According to HSE, a Ga_Ge center (site 1 of 3) in Ge₃Si₃C₄ [Imm2] (1 out of 15) has an electronic DOS in a window of about ±0.4 eV centered on the Fermi energy of 0.085 states/eV per atom.
At the HSE level, a neutral V_Sc center in Sc₂MnTeO₈ [Cmmm] (supercell of 24 atoms) shows a calculated energy separation between the highest filled and lowest empty states of 0.564 eV, a total magnetic moment per cell of 3 μB and a largest single-site spin moment (m_max) of 2.652 μB.
At the r²SCAN level, HfZrO₄ [I4₁/a] shows a crystallographic density Dx of 8.301 g/cc, a lattice constant a of 5.066 Å and a lattice parameter c of 10.40 Å.
At the r²SCAN level, NaCu4S4 [P-3m1] shows a lattice constant a of 3.795 Å and a lattice parameter c of 12.05 Å. Experimentally, it has a = 3.83, c = 12.07 Å.